Calculated properties

According to r²SCAN, Ti3Bi (P63/mmc) has an E_f of -0.13 eV per atom.

According to r²SCAN+D3(BJ), CsRbLi2HfSe4 (P2) has an E_f of -1.53 eV per atom.

According to PET-OMAD-S (machine-learned potential), TiRu2IrAl2 (Cmmm) has an E_f of -0.84 eV per atom.

At the vdW-DF2 level, PbHg2SeTe2 (P3m1) shows an E_f of -0.08 eV per atom.

At the r²SCAN level, Fe8Co3Ni (C2/m) shows an E_f of -0.14 eV per atom.

At the HSE level, MgYAl (P63/mmc) shows an E_f of -0.36 eV per atom.

According to optPBE-vdW, In4TeSe2S (Cm) has an E_f of -0.48 eV per atom.

At the SevenNet-l3i5 (machine-learned potential) level, GaBiO4 (Cmmm) shows an E_f of -1.18 eV per atom.